compound  space group  functional  result
KOs₂O₆  I4₁22, No. 98  r²SCAN+rVV10  spin polarisation of the current along its most favourable direction 0.0 %; maximal altermagnetic spin-splitting energy 0.00 eV; average altermagnetic spin splitting 0.000 eV; energy of the lowest non-altermagnetic order relative to the lowest altermagnetic order -2.2 meV per magnetic atom
Bi₂MnFeO₆  Pc, No. 7  r²SCAN+U  spin polarisation of the current along its most favourable direction 0.0 %; maximal altermagnetic spin-splitting energy 0.00 eV; average altermagnetic spin splitting 0.000 eV; energy of the lowest non-altermagnetic order relative to the lowest altermagnetic order -32.0 meV per magnetic atom
V2SI2  I4/mmm  r²SCAN+rVV10  spin polarisation of the current along its most favourable direction 0.0 %; maximal altermagnetic spin-splitting energy 0.00 eV; average altermagnetic spin splitting 0.000 eV; energy of the lowest non-altermagnetic order relative to the lowest altermagnetic order -4.6 meV per magnetic atom
CoO₂ (cobalt dioxide)  Pnnm, No. 58  r²SCAN+U  spin polarisation of the current along its most favourable direction 0.0 %; maximal altermagnetic spin-splitting energy 0.00 eV; average altermagnetic spin splitting 0.000 eV; energy of the lowest non-altermagnetic order relative to the lowest altermagnetic order -104.6 meV per magnetic atom
Sc₇Cl₁₂  R3, No. 146  r²SCAN  spin polarisation of the current along its most favourable direction 0.0 %; maximal altermagnetic spin-splitting energy 0.00 eV; average altermagnetic spin splitting 0.000 eV
Mn₂O₃(OH)  P2₁, No. 4  r²SCAN+U  spin polarisation of the current along its most favourable direction 0.0 %; maximal altermagnetic spin-splitting energy 0.00 eV; average altermagnetic spin splitting 0.000 eV; energy of the lowest non-altermagnetic order relative to the lowest altermagnetic order -47.2 meV per magnetic atom
CuCrO₂ (cuprous chromite)  R3̄m, No. 166  r²SCAN+U  spin polarisation of the current along its most favourable direction 0.0 %; maximal altermagnetic spin-splitting energy 0.00 eV; average altermagnetic spin splitting 0.000 eV
OsO₂F  P2₁/c, No. 14  r²SCAN+rVV10  spin polarisation of the current along its most favourable direction 0.0 %; maximal altermagnetic spin-splitting energy 0.00 eV; average altermagnetic spin splitting 0.000 eV; energy of the lowest non-altermagnetic order relative to the lowest altermagnetic order -1.4 meV per magnetic atom
TlBa2RuO6  C2/m  r²SCAN  spin polarisation of the current along its most favourable direction 0.0 %; maximal altermagnetic spin-splitting energy 0.00 eV; average altermagnetic spin splitting 0.000 eV
Mn2ZnGe  P4/mmm  r²SCAN  spin polarisation of the current along its most favourable direction 0.0 %; maximal altermagnetic spin-splitting energy 0.00 eV; average altermagnetic spin splitting 0.000 eV; energy of the lowest non-altermagnetic order relative to the lowest altermagnetic order 0.0 meV per magnetic atom
Li₂Mn₂OTe₂  Cmcm, No. 63  r²SCAN  spin polarisation of the current along its most favourable direction 0.0 %; maximal altermagnetic spin-splitting energy 0.00 eV; average altermagnetic spin splitting 0.000 eV; energy of the lowest non-altermagnetic order relative to the lowest altermagnetic order -5.0 meV per magnetic atom
MnVO₃F  Cc, No. 9  r²SCAN+U  spin polarisation of the current along its most favourable direction 0.0 %; maximal altermagnetic spin-splitting energy 0.00 eV; average altermagnetic spin splitting 0.000 eV; energy of the lowest non-altermagnetic order relative to the lowest altermagnetic order -23.3 meV per magnetic atom